DFT results

According to PBE, A15 Nb3Ga has an electronic density of states near the Fermi level (within about 0.2 eV) of 1.506 states/eV per atom.

At the PBE level, tetragonal RuNiSi4 (space group P4/mmm, no. 123) shows an electronic density of states near the Fermi level (within about 0.2 eV) of 0.365 states/eV per atom.

According to PBEsol, hexagonal YGa2 (space group P6/mmm, no. 191) has an electronic density of states near the Fermi level (within about 0.2 eV) of 0.412 states/eV per atom, an average band velocity magnitude at E_F of 6.383 10⁵ m/s, a polarization-averaged intraband plasma energy of 4.891 eV, an ab-plane unscreened plasma frequency of 5.151 eV, a bare c-axis plasma frequency ω_p,c of 4.324 eV and a product of resistivity and electron mean free path, averaged over directions of 14.32 10⁻¹⁶ Ω m².

According to r2SCAN, CsCl-type rhodium aluminide has an electronic density of states near the Fermi level (within about 0.2 eV) of 0.254 states/eV per atom and an average band velocity magnitude at E_F of 5.997 10⁵ m/s.

According to PBE, cubic Nb3Sb (space group Pm-3n, no. 223) (remark: doubtful) has an electronic density of states near the Fermi level (within about 0.2 eV) of 0.471 states/eV per atom.

At the PBEsol level, cubic AgCd (space group Pm-3m, no. 221) (+2.4% uniaxial strain along [111], other dimensions held) shows an electronic density of states near the Fermi level (within about 0.2 eV) of 0.249 states/eV per atom, an average band velocity magnitude at E_F of 15.44 10⁵ m/s, a polarization-averaged intraband plasma energy of 9.174 eV, an ab-plane unscreened plasma frequency of 9.157 eV, a bare c-axis plasma frequency ω_p,c of 9.209 eV and a product of resistivity and electron mean free path, averaged over directions of 8.942 10⁻¹⁶ Ω m².

At the PBE level, cubic RhCuAl (space group F-43m, no. 216) shows an electronic density of states near the Fermi level (within about 0.2 eV) of 0.454 states/eV per atom and an average band velocity magnitude at E_F of 5.748 10⁵ m/s.

According to LDA, A15 V3Sn has an electronic density of states near the Fermi level (within about 0.2 eV) of 1.461 states/eV per atom.